Simulation summary

* gaseous SiF2Br, name: bromodifluorosilyl radical: CCSD(T)//ωB97X-D3(BJ) (remark: not checked against measurements) IP_vert 9.71 eV, vertical first electron affinity 1.84 eV, adiabatic electron affinity EA_ad 2.75 eV, vertical photodetachment energy of the anion 3.60 eV
* penetration of atomic hydrogen into the silicon-terminated (110) surface of Mo3Si, H coverage 1.5 atoms/nm², from the most stable surface site to the most stable subsurface site up to 2.15 Å deep: BEEF-vdW on rescaled rev-vdW-DF2 geometries (remark: not checked against measurements) ZPE-uncorrected overall barrier 0.95 eV